DFT results

- volume diffusion of argon in ruthenium: DFT (r2SCAN) (remark: this method missed its lab check) energy penalty for substitutional occupancy by Ar relative to its most stable state there 0.00 eV, energy of the Ar–vacancy pair on the Ru lattice sites above the Ar ground-state configuration there 0.61 eV